r2SCAN gives K$_3$MgH$_5$ [#123] a ρ$_{calc}$ of 1.58 g/cm^3, an energy above the convex hull of competing phases of 0 meV per atom and an E$_{coh}$ per atom of 2.11 eV/atom. r2SCAN gives TiTa$_3$Cu$_2$ [#99] a ρ$_{calc}$ of 12.62 g/cm^3, an E$_{coh}$ per atom of 6.04 eV/atom and a D(E$_F$) of 0.805 per eV per atom. r2SCAN+rVV10 gives Pb2Cd(PO4)2 [C2/c] a ρ$_{calc}$ of 7.05 g/cm^3, an energy above the convex hull of competing phases of 12 meV per atom and an E$_{coh}$ per atom of 4.95 eV/atom. BEEF-vdW gives Sr$_3$Ca$_3$IrPt$_2$ [#189] a ρ$_{calc}$ of 6.21 g/cm^3 and a D(E$_F$) of 0.36 per eV per atom. PBE predicts that KTa2Se4 [P-6m2] has a ρ$_{calc}$ of 6.58 g/cm^3, an energy above the convex hull of competing phases of -53 meV per atom, an E$_{coh}$ per atom of 4.94 eV/atom and a D(E$_F$) of 0.35 per eV per atom. r2SCAN+rVV10 predicts that Th$_3$SbO$_5$ [#129] has a ρ$_{calc}$ of 9.91 g/cm^3, an E$_{coh}$ per atom of 7.66 eV/atom and a D(E$_F$) of 0.14 per eV per atom. r2SCAN predicts that MgBe2O3 [Cmc21] has a ρ$_{calc}$ of 3.06 g/cm^3, an energy above the convex hull of competing phases of 56 meV per atom and an E$_{coh}$ per atom of 5.89 eV/atom. r2SCAN+rVV10 predicts that BiSF [#11] has a ρ$_{calc}$ of 7.86 g/cm^3, an energy above the convex hull of competing phases of 8 meV per atom and an E$_{coh}$ per atom of 3.60 eV/atom.